DFT results

YPdSi (space group Pmmn, No. 59) / Meep, on r²SCAN / extinction ratio of the wire grid at 248 nm: 31.2 dB / transmission of the wire grid at 248 nm: 45 %
NaTi2O4 (space group Pnma) / Meep, on r²SCAN / extinction ratio of the wire grid at 248 nm: 31.7 dB / transmission of the wire grid at 248 nm: 45 %
Cr3MnAl2 (space group P4/mmm) / Meep, on r²SCAN / extinction ratio of the wire grid at 248 nm: 26.7 dB / transmission of the wire grid at 248 nm: 46 %
MgZn<sub>3</sub>O<sub>4</sub> (space group Pmn2<sub>1</sub>, No. 31) / Meep, on r²SCAN with the gap of HSE06 / extinction ratio of the wire grid at 248 nm: 4.6 dB / transmission of the wire grid at 248 nm: 77 %
TmCu4Ag (space group F-43m) / Meep, on r²SCAN / extinction ratio of the wire grid at 248 nm: 19.8 dB / transmission of the wire grid at 248 nm: 43 %
CdIn<sub>2</sub>Pb<sub>3</sub> (space group Cmmm, No. 65) / Meep, on r²SCAN / extinction ratio of the wire grid at 248 nm: 14.3 dB / transmission of the wire grid at 248 nm: 49 %
NaMgBi<sub>2</sub> (space group I4/mmm, No. 139) / Meep, on r²SCAN / extinction ratio of the wire grid at 248 nm: 21.9 dB / transmission of the wire grid at 248 nm: 48 %
Ho<sub>4</sub>PtCu<sub>3</sub> (space group Pm, No. 6) / Meep, on r²SCAN / extinction ratio of the wire grid at 248 nm: 22.4 dB / transmission of the wire grid at 248 nm: 45 %
NaBi (space group P4/mmm, No. 123) / Meep, on r²SCAN / extinction ratio of the wire grid at 248 nm: 14.4 dB / transmission of the wire grid at 248 nm: 39 %
Hf<sub>4</sub>PdCu (space group Cmmm, No. 65), gap: HSE06, wavelength: 248, period: 100, width: 30, height: 150 / Meep, on PBEsol / extinction ratio of the wire grid at 248 nm: 31.6 dB / transmission of the wire grid at 248 nm: 46 %
Bi<sub>6</sub>VO<sub>12</sub> (space group R-3, No. 148) / Meep, on r²SCAN / extinction ratio of the wire grid at 248 nm: 32.6 dB / transmission of the wire grid at 248 nm: 45 %
Sc<sub>5</sub>Zr<sub>5</sub>Ga<sub>6</sub> (space group Amm2, No. 38) / Meep, on r²SCAN / extinction ratio of the wire grid at 248 nm: 31.9 dB / transmission of the wire grid at 248 nm: 44 %
Cs<sub>2</sub>GeTe<sub>3</sub>O<sub>12</sub> (space group R-3m, No. 166) / Meep, on r²SCAN with the gap of HSE06 / extinction ratio of the wire grid at 248 nm: 4.6 dB / transmission of the wire grid at 248 nm: 80 %
Mn<sub>4</sub>PdS<sub>8</sub> (space group C2/m, No. 12) / Meep, on r²SCAN / extinction ratio of the wire grid at 248 nm: 18.3 dB / transmission of the wire grid at 248 nm: 42 %
Ca<sub>2</sub>Rh<sub>3</sub>Bi<sub>5</sub> (space group Ibam, No. 72) / Meep, on r²SCAN / extinction ratio of the wire grid at 248 nm: 27.1 dB / transmission of the wire grid at 248 nm: 47 %
Ni2Mn3O8 (space group C2/m) / Meep, on r²SCAN+U with the gap of HSE06 / extinction ratio of the wire grid at 248 nm: 44.5 dB / transmission of the wire grid at 248 nm: 40 %